First-principles data

According to HSE06, B substituting for S in zinc-blende ZnS (F-43m) (remark: this charge state isn't settled) has a shortest B–Zn separation, defect charge -2 of 2.01 Å and a displacement of B from the lattice site in charge state -2 of 0.06 Å.